Simulation summary

- IrCrTe in Cmcm: SCAN+rVV10 reflectance at 589 nm 52.91 %, 589 nm refractive index 5.177, Im(ñ) at 589 nm 2.412, 193 nm refractive index 1.551, Im(ñ) at 193 nm 2.001
- gamma-TeO2 in P212121, -1% uniaxial strain along [001]: HSE06+BSE reflectance at 589 nm 16.38 %, 589 nm refractive index 2.360 [experiment: unstrained TeO2 (P41212): refractive index = 2.26 (at 633 nm)]
- L12 titanium trialuminide, -0.75% biaxial strain in the (001) plane: WC reflectance at 589 nm 52.06 %, 589 nm refractive index 3.299, Im(ñ) at 589 nm 3.007, 193 nm refractive index 0.741, Im(ñ) at 193 nm 3.154
- Al2Zn5 in I4/mmm, at 2.5 GPa: PBEsol reflectance at 589 nm 76.70 %, 589 nm refractive index 3.395, Im(ñ) at 589 nm 6.242, 193 nm refractive index 0.186, Im(ñ) at 193 nm 1.939
- AgNiS2 in P63/mmc, +1.5% biaxial strain in the (0001) plane: PBEsol reflectance at 589 nm 51.49 %, 589 nm refractive index 2.776, Im(ñ) at 589 nm 2.938, 193 nm refractive index 1.562, Im(ñ) at 193 nm 0.946
- Ag2HgMg3 in P4/mmm: r²SCAN reflectance at 589 nm 85.50 %, 589 nm refractive index 1.143, 193 nm refractive index 0.517, Im(ñ) at 193 nm 1.411
- RuMo3V4 in P4/mmm: LDA reflectance at 589 nm 64.09 %, 589 nm refractive index 3.821, Im(ñ) at 589 nm 4.396, 193 nm refractive index 0.782, Im(ñ) at 193 nm 2.957
- RuPrNaH6 in P4/nmm: PBEsol reflectance at 589 nm 19.51 %, 589 nm refractive index 2.519, Im(ñ) at 589 nm 0.369, 193 nm refractive index 2.114, Im(ñ) at 193 nm 1.264
- tetragonal RuTa, +0.5% biaxial strain in the (100) plane: WC reflectance at 589 nm 52.91 %, 589 nm refractive index 4.364, Im(ñ) at 589 nm 2.881, 193 nm refractive index 1.190, Im(ñ) at 193 nm 3.126
- Al3Au2PtZr2Hf in Amm2, -4.5% biaxial strain in the (001) plane, other dimensions held: r²SCAN reflectance at 589 nm 51.57 %, 589 nm refractive index 3.636, Im(ñ) at 589 nm 2.922, 193 nm refractive index 1.966, Im(ñ) at 193 nm 2.084
- MgFeSe in P-3m1: rev-vdW-DF2 reflectance at 589 nm 32.10 %, 589 nm refractive index 2.271, Im(ñ) at 589 nm 1.637, 193 nm refractive index 2.117, Im(ñ) at 193 nm 1.820
- Sn4AlAu3La2 in P-4m2: mTASK reflectance at 589 nm 56.08 %, 589 nm refractive index 3.305, Im(ñ) at 589 nm 3.401, 193 nm refractive index 1.178, Im(ñ) at 193 nm 1.927
- BaSrO4 in C2/m, at 4 GPa: HSE06 reflectance at 589 nm 9.255 %, 589 nm refractive index 1.875, Im(ñ) at 589 nm 0.000, 193 nm refractive index 2.077, Im(ñ) at 193 nm 0.071
- SrO2 (strontium dioxide) in Pnma, +1.6% biaxial strain in the (001) plane: HSE06 reflectance at 589 nm 6.304 %, 589 nm refractive index 1.671, Im(ñ) at 589 nm 0.000, 193 nm refractive index 1.862, Im(ñ) at 193 nm 0.156
- ScVO3 in P6_3/mmc: PBEsol reflectance at 589 nm 15.23 %, 589 nm refractive index 2.228, Im(ñ) at 589 nm 0.307, 193 nm refractive index 2.169, Im(ñ) at 193 nm 1.586
- Au5Ta3 in P4/mmm: r²SCAN reflectance at 589 nm 53.24 %, 589 nm refractive index 3.773, Im(ñ) at 589 nm 3.081, 193 nm refractive index 1.561, Im(ñ) at 193 nm 2.176
- Al2PtIrMg4 in P-6m2, at 6 GPa: PBEsol reflectance at 589 nm 51.55 %, 589 nm refractive index 3.189, Im(ñ) at 589 nm 2.963, Im(ñ) at 193 nm 1.811
- InRu2Ti2 in P4/mbm: PBEsol reflectance at 589 nm 55.82 %, Im(ñ) at 589 nm 3.377, 193 nm refractive index 0.963, Im(ñ) at 193 nm 2.272
- InPt4La in Cmmm: r2SCAN+rVV10 reflectance at 589 nm 60.15 %, 589 nm refractive index 2.811, Im(ñ) at 589 nm 3.700, 193 nm refractive index 1.491, Im(ñ) at 193 nm 1.532
- Cd3SbBr3 in Pm-3m, -3.6% biaxial strain in the (111) plane, other dimensions held: PBEsol reflectance at 589 nm 29.33 %, 589 nm refractive index 2.924, Im(ñ) at 589 nm 1.074, 193 nm refractive index 1.416, Im(ñ) at 193 nm 1.349
- Ag3FeF7 in Cmmm, +5.4% shear strain between [100] and [001]: r²SCAN reflectance at 589 nm 9.898 %, 589 nm refractive index 1.376, Im(ñ) at 589 nm 0.681, 193 nm refractive index 1.639, Im(ñ) at 193 nm 0.472
- TaAs2 (tantalum diarsenide) in C2/m, +0.75% shear strain between [010] and [001]: PBEsol reflectance at 589 nm 49.00 %, 589 nm refractive index 4.840, Im(ñ) at 589 nm 1.963, 193 nm refractive index 1.717, Im(ñ) at 193 nm 2.714
- Ga2Ca3O6 in I4/mmm, +1% uniaxial strain along [100]: HSE06 reflectance at 589 nm 9.326 %, 589 nm refractive index 1.879, Im(ñ) at 589 nm 0.000, 193 nm refractive index 2.174, Im(ñ) at 193 nm 0.235
- Mo2N in I41/amd, +2.4% uniaxial strain along [110]: SCAN reflectance at 589 nm 55.87 %, 589 nm refractive index 4.154, Im(ñ) at 589 nm 3.330, 193 nm refractive index 1.654, Im(ñ) at 193 nm 2.489